With HSE06, we obtain for a neutral Sb$_{\mathrm{Nb}}$ center (11-fold site) in Nb$_{5}$Ge$_{2}$Sb [I4/mcm] (32 atoms per supercell, pure elements as reference) (remark: doubtful: it includes the strain energy of another functional's geometry) an energy of formation of 2.54 eV. With AM05, we obtain for a neutral V$_{\mathrm{Ni}}$ center (next to 8 Ir and 4 Ni) in Ni$_{5}$Ir$_{4}$ [I4/mmm] (27 atoms per supercell) a DOS near E$_{F}$ (about ±0.4 eV) of 1.449 states/eV per atom. With PBEsol, we obtain for a Ga$_{\mathrm{Ti}}$ center in TiCaSb$_{2}$ [R$\bar{3}$m] (sublattice concentration 1/7) a DOS near E$_{F}$ (about ±0.4 eV) of 0.468 states/eV per atom. With r2SCAN+SOC, we obtain for Zn$_{5}$Rh$_{6}$B [Immm] a DOS near E$_{F}$ (about ±0.4 eV) of 0.617 states/eV per atom. With rVV10, we obtain for Bi2Te3-type In2Te3 [R-3m] a DOS near E$_{F}$ (about ±0.4 eV) of 0.404 states/eV per atom. With HSEsol, we obtain for Ir$_{6}$WMn [P$\bar{6}$m2] (remark: not the ground state) a net magnetic moment μ of 0.40 μB/atom. With vdW-DF3-opt1, we obtain for a neutral Li$_{\mathrm{i}}$ center in ordered In$_{0.25}$Ga$_{0.75}$P$_{0.5}$As$_{0.5}$ [Amm2] (32 atoms per supercell, pure elements as reference) (remark: doubtful: it includes the strain energy of another functional's geometry) an energy of formation of 0.12 eV. With GAM, we obtain for Y substituting for Ba (10-fold site) in Ba3AlO5 [I4/mcm] (1 in 24) (remark: doubtful: it includes the strain energy of another functional's geometry) an energy of substitution of -2.12 eV.